{"formula": "FeIn", "sg": "P4/mmm", "xc": "DFT-r2SCAN", "bulk elastic modulus [GPa]": 103}
{"formula": "Ruddlesden–Popper Sr3Sn2O7", "sg": "Cmc21", "xc": "DFT-r2SCAN", "bulk elastic modulus [GPa]": 137}
{"formula": "MgBe2Te3", "sg": "Cc", "xc": "r²SCAN+rVV10", "bulk elastic modulus [GPa]": 52}
{"formula": "LiGa6Si", "sg": "Imma", "xc": "r²SCAN+rVV10", "bulk elastic modulus [GPa]": 58}